DFT results

MgVBrCl3 in P2/m was studied in r²SCAN+U, where its ρ equals 2.96 g cm⁻³ and its energy above the convex hull of competing phases equals 71 meV per atom. orthorhombic iron(II) disulfide (spin-unpolarized) was studied in DFT (r2SCAN), where its ρ equals 4.93 g cm⁻³ and its E_coh per atom equals 4.04 eV/atom. In experiments on FeS2 (marcasite, Pnnm), the density is 4.885 g/cm³ (298 K) and the cohesive energy is 3.92 eV per atom. Within DFT (r2SCAN), PaPtSi in P3m1 is found to have a ρ of 12.88 g cm⁻³, an energy above the convex hull of competing phases of -133 meV per atom, an E_coh per atom of 6.63 eV/atom and a N(E_F) of 0.87 per eV per atom. Within DFT (r2SCAN), BaAlSiH in P3m1 is found to have a ρ of 3.79 g cm⁻³, an energy above the convex hull of competing phases of -75 meV per atom and an E_coh per atom of 3.70 eV/atom. RbYV2O6 in P4/mmm was studied in r²SCAN+U, where its ρ equals 4.30 g cm⁻³ and its energy above the convex hull of competing phases equals 19 meV per atom. Within DFT (PBE), zirconium (Zr) in Pm-3n is found to have a ρ of 6.60 g cm⁻³, an E_coh per atom of 6.06 eV/atom and a N(E_F) of 2.07 per eV per atom. When Zr (P63/mmc) is measured, the cohesive energy is 6.14 eV per atom (heat of sublimation). When Zr (hcp, P63/mmc) is measured, the density is 6.49 g/cm³ (298 K). Within r²SCAN+U, Fe3O5 in C2/c is found to have a ρ of 5.11 g cm⁻³, an energy above the convex hull of competing phases of 119 meV per atom and a N(E_F) of 0.08 per eV per atom. NdRhPdP2 in P4/nmm was studied in DFT (r2SCAN), where its ρ equals 8.12 g cm⁻³, its energy above the convex hull of competing phases equals -25 meV per atom and its N(E_F) equals 0.33 per eV per atom.